First-principles data

When the initial uptake of ZrCl4 after the inhibitor butanethiol (100 Pa; a layer with a one-molecule gap in each cell wherever it stays) on bare TiN(100) versus amorphous SiO2 with 4.1 OH per nm² (precursor at 10 Pa) is calculated with transition-state theory on optB88-vdW//r²SCAN+rVV10 (no better than guessing on published processes) (remark: r2SCAN+rVV10 missed its lab check on sticking probabilities; first steps on ideal surfaces, not a film's selectivity; one patch of a glass that a learned potential made; the slab has a lower form; this approach missed its lab check on selectivity; uptake on TiN(100) is rough), the decimal log of the ratio of uptake rates on TiN(100) and on SiO₂ at 150 °C is -13.9, the decimal log of the ratio of uptake rates on TiN(100) and on SiO₂ at 250 °C is -12.2 and the decimal log of the ratio of uptake rates on TiN(100) and on SiO₂ at 350 °C is -11.0.